Calculated properties

## TaRuSi(010) slab (No. 62), film thickness 5.8 Å
DFT-PBEsol results
electron work function: 4.76 eV

## LaRhSb<sub>2</sub>, (100)-cut slab, with a thickness of about 13 Å, orientation given in the ordered crystal's own axes
DFT-PBEsol results
electron work function: 3.69 eV

## Ti<sub>5</sub>Ru<sub>4</sub>Pd(101) slab (No. 123), film thickness 9.0 Å
DFT (r2SCAN) results
electron work function: 3.81 eV

## BaYZn2Ge2 (P-3m1), (11-20) surface, 4.2 Å film
rev-vdW-DF2 results
electron work function: 3.36 eV

## IrIn2O6 (Pnnm), (001) surface, 8.7 Å film
r²SCAN+D3(BJ) results
electron work function: 5.01 eV

## YPdGa(001) slab (No. 62), film thickness 11.3 Å
DFT (r2SCAN) results
electron work function: 3.14 eV

## La<sub>3</sub>Ir<sub>2</sub>PtSn<sub>3</sub>(10-10) slab (No. 189), film thickness 19.4 Å
HSE12s results
electron work function: 2.75 eV

## CsCl-type uranium arsenide(110) slab, film thickness 14.6 Å
r²SCAN+SOC results
electron work function: 3.69 eV

## CsCrTe<sub>2</sub>(11-20) slab (No. 166), film thickness 4.1 Å
r²SCAN+rVV10 results
electron work function: 3.66 eV

## Ni<sub>4</sub>ZnAl(100) slab (No. 12), film thickness 7.6 Å
DFT-PBEsol results
electron work function: 4.76 eV

## disilicon carbide(100) slab (No. 119), film thickness 6.5 Å
DFT-PBEsol results
remark: doubtful: the k-mesh, or the interpolation on it, may be too coarse
electron work function: 4.53 eV

## HfTi<sub>2</sub>VO<sub>8</sub>, (001)-cut slab, ca. 10 Å thick, in the ordered crystal's own setting, outermost O sites occupied by S
hybrid DFT (HSE06) results
remark: doubtful: the k-mesh, or the interpolation on it, may be too coarse
electron work function: 6.22 eV

## Ca<sub>3</sub>Cu<sub>4</sub>Si<sub>2</sub>(010) slab (No. 12), film thickness 8.0 Å
DFT-PBEsol results
electron work function: 3.54 eV

## Sn<sub>2</sub>NiF<sub>6</sub>, chromium replacing nickel in a sheet, substituted fraction x = 1/4
DFT (r2SCAN) results
electron work function: 4.25 eV

## Y3Ni2AuIn3 (P-62m), (10-10) surface, 13.0 Å film
AM05 results
electron work function: 2.91 eV

## Sr<sub>3</sub>Al<sub>2</sub>Sn<sub>4</sub>(010) slab (No. 12), film thickness 6.8 Å
DFT-PBEsol results
electron work function: 3.45 eV